Calculated properties

At the r²SCAN level, Y5Ag2Bi in I4/mcm shows a bulk modulus K of 60 GPa.
At the r2SCAN+rVV10 level, LiSrCaAlO4 in P21 shows a bulk modulus K of 98 GPa.